Formula, Symmetry, System, Method, Remark, Direct multiphonon capture cross-section at 300 K (electron capture at charge +2) [cm²]
IGZO (InGaZnO4), "P2/m, #10", "(V_{O} + Al_{Zn}) complex, cation-ordered structure, O site coordinated by 2 Ga + 2 Zn, average distance 2.03 Å, total magnetic moment 1 μB for q = +2 and 0 μB for q = +1, metastable configuration for q = +2", DD-r²SCAN + one-dimensional multiphonon theory with HSE06 coupling, "one charge is never the lowest (negative U); the pair isn't bound at some charges; near or past the s-wave limit, so it only shows fast capture; such values missed their lab check badly, and real capture can be far faster", 3.3e-13